DFT results

r2SCAN meta-GGA predicts that a neutral vacant C site (Va_C) in AlCNbZr [P-6m2] (32 atoms per supercell) has an average outward movement of the atoms coordinating the defect site of 0.049 Å and a maximum host-atom displacement of 0.055 Å.
r2SCAN meta-GGA gives Cu incorporated on the Mg sublattice (Cu_Mg) in MgRb2Se4Zn2 [C2/m] (substitution level 1/4) a substitution energy of 2.97 eV.